Calculated properties

crystal	space group	system	functional	electron affinity (EA) [eV]
NpO2F2	R-3m	sheet, 2 layers	HSE12s	5.86
FeIn2Se4	I-42m	(101) surface, 15.4 Å film	r2SCAN	5.07
NTa (110)	I4₁md, #109	t_film = 5.1 Å	MS0	2.80
Hf₂S₄Se₂Ti	C2/m, #12	2D sheet, 2-layer stack	LDA	5.61
Au₂CsP (010)	Cmcm, #63	t_film = 21.6 Å	r2SCAN	2.05
KTaN2	I-42d	(110) surface, 4.1 Å film	HSE06	2.38
AcNaPo₂ (10-10)	R-3m, #166	t_film = 8.3 Å	HSE06	2.99
CdHg₂S₄Zn (100)	I-42m, #121	t_film = 8.6 Å	PBEsol	5.23